Calculated properties

[PBEsol] defect pyrochlore PbHfO₃, fully optimized at 0 GPa (remark: not checked against measurements; the defect-pyrochlore cell's phonons weren't tested): energy relative to perovskite = 590.0 meV per formula unit
[HSE06 on r2SCAN geometries] a-InGaZnO₄, O atom (bonded to 1 In, 1 Ga and 2 Zn; 3.60 Å from the defect) at an O vacancy (charge +2; the missing O was bonded to 1 Ga and 3 Zn; nearest metals Zn at 2.1 Å, Zn at 2.1 Å, Ga at 2.1 Å, Zn at 2.3 Å and Ga at 3.1 Å) (remark: such values missed their lab check; a learned potential made the glass): ¹⁷O C_Q = 3.08 MHz
[BEEF-vdW on rescaled rev-vdW-DF2 geometries] substitutional Cu impurity at a lattice site 5.2 Å beneath the (110) surface of Rh (remark: the same calculation in rev-vdW-DF2 missed its lab check on pure metals): E_sub (Cu replacing Rh, solid Cu and Rh as references) = 0.24 eV
[LAK + Boltzmann transport with a constant mean free path] Au₂PbP₂ (gold lead phosphide) (space group Cmcm, no. 63), relaxed using the r2SCAN functional, a the shortest axis and b the longest (remark: not checked against measurements): three-axis average of the transverse orbital MR at a field-mean free path product of 100 T nm = 1.7 %, three-axis average of the transverse orbital MR at a field-mean free path product of 1000 T nm = 38 %, orbital Δρ∥/ρ0 averaged over three axes at Bℓ = 100 T·nm = 0.69 %, orbital Δρ∥/ρ0 averaged over three axes at Bℓ = 1000 T·nm = 12 %
[r2SCAN+rVV10] amorphous SiN:H containing 20 at.% hydrogen (modeled as Si₄₄N₆₂H₂₆), reaction Si-H + HBr → Si-Br + H2 of one molecule with one Si-H bond, one site selected as typical, initial bond length 1.48 Å, attacked Si linked to 1 H and 3 N, leaving-group H to 1 Si (remark: not checked against measurements; the glass is a bond-switching model): energy of the pre-reaction complex relative to the gas-phase molecule and the bare glass = 0.38 eV
[r2SCAN] hexagonal GaN, Ge dopant on a Ga site paired with the Ga vacancy, minimum-energy configuration at every charge state (remark: not checked against measurements): relaxation volume of the defect with charge -1, electron chemical potential at the VBM = 0.7 Å3, relaxation volume at charge -1, Fermi level at the bottom of the conduction band = -5.0 Å3, rate of change of the formation energy with equibiaxial tensile strain in (001), charge -1, Fermi level at the top of the valence band = -29 meV/%, minimum ∂E_form/∂ε over orientations, uniaxial tension along [100] with lateral relaxation, charge state -1, Fermi level at Ev = -14 meV/%, maximum strain derivative of the defect formation energy over orientations, uniaxial tension along [100], charge state -1, Fermi level at the VBM = -8 meV/%
[HSE06 ΔSCF] amorphous InGaZnO₄ capped with amorphous SiO₂, Zn atom (bonded to 4 O at 1.95 to 2.09 Å; 6.3 Å into the amorphous InGaZnO4 from the interface) in a stack (remark: atoms' shifts narrowly missed their lab check; one small model of the interface): Zn 2p chemical shift from the average binding energy in the bulk-like region of the amorphous InGaZnO₄ = 0.21 eV
[LAK on r2SCAN geometries] a-In–Ga–Zn–O with cation ratio In:Ga:Zn = 4:2:3, Ga atom (bonded to 5 O; to 4 O without the defect; 3.52 Å from the defect) at an O vacancy holding two H (charge +2; as one H on metal and a hydroxyl; the missing O was bonded to 4 In; nearest metals In at 2.1 Å, In at 2.3 Å, In at 2.6 Å, In at 2.6 Å and In at 3.3 Å) (remark: such values missed their lab check; a learned potential made the glass): gallium-71 quadrupolar coupling C_Q = -22.5 MHz
[r2SCAN+rVV10] Hf(OiPr)4 adsorbed on Si(100)-(2×1), with one H on each dimer atom, undissociated, 0.42 molecules/nm²: shortest nonbonded distance from Hf of the adsorbed species to H of the substrate surface = 3.45 angstrom, largest Δd(Hf-O) on adsorption = 0.020 angstrom
[optB88-vdW//rev-vdW-DF2] dissociation of adsorbed SiFN(CH₃)₂ into adsorbed N(CH₃)₂ and adsorbed SiF on the Ru/Si-terminated (110) surface of CsCl-type RuSi (remark: not checked against measurements): ΔE_rxn (species adsorbed separately) = 0.94 eV
[r2SCAN-D4//PBE0-D3(BJ)] the gas-phase reaction Ir(EtCp)(chd) → Ir(CH3)(chd) + cyclo[C(CH2)CHCHCHCH], chd: 1,3-cyclohexadiene (remark: not checked against measurements): ΔH_rxn at 298 K = 321.5 kJ mol⁻¹
[a collision-limit estimate on PBE0-D3(BJ)] gas-phase reaction YCp2(NEt2) → YCp2 + NEt2 (remark: not checked against measurements): upper-limit estimate of log10(k∞ / s⁻¹) at T = 200 °C = -16.7, upper-limit estimate of log10(k∞ / s⁻¹) at T = 300 °C = -10.3, upper-limit estimate of log10(k∞ / s⁻¹) at T = 400 °C = -5.8
[HSE06 on r2SCAN geometries] a-Ga₂O₃, Ga atom (bonded to 5 O; 3.81 Å from the defect) at an O vacancy (charge +2; the missing O was bonded to 3 Ga; nearest metals Ga at 2.6 Å, Ga at 2.8 Å, Ga at 2.8 Å, Ga at 3.0 Å and Ga at 3.2 Å) (remark: such values missed their lab check; a learned potential made the glass; the sign means little, as η is near 1): gallium-71 quadrupolar coupling C_Q = 11.6 MHz
[scalar-relativistic ωB97M-V] isolated neutral Co–Sr diatomic system, lowest electronic state found, head-on collision, vs. center-of-mass energy (remark: not checked against measurements): r_min(E = 1000 eV) = 0.587 angstrom, r_min(E = 3000 eV) = 0.4076 angstrom
[LAK with a full core hole on r2SCAN geometries] amorphous indium-gallium oxide (1:1 In:Ga), O atom (neighbours Ga at 1.88 Å (which has 4 O), Ga at 1.93 Å (5 O), Ga at 1.98 Å (5 O)), defect-free quenched configuration #2, spectral broadening 1 eV, measured ZnO peak used as the energy calibration standard (remark: such values missed their lab check; a learned potential made the glass): E_onset (O K-edge, σ = 0.25 Mb) = 532.60 eV, O K-edge XAS centroid (528–548 eV) = 538.67 eV, O K-edge XAS peak position (1st of 3 peaks) = 535.0 eV, E_peak (O K-edge XAS, 2nd of 3 peaks) = 537.8 eV, O K-edge XANES peak position (peak 3 of 3) = 541.5 eV
[B2GP-PLYP-D3(BJ)//ωB97X-D3(BJ)] gas-phase dissociative ionization e⁻ + SiMe2(NH2) → SiMe(NH2) + CH3⁺ + 2 e⁻ (remark: not checked against measurements): thermochemical reaction threshold ΔE(0 K) = 11.84 eV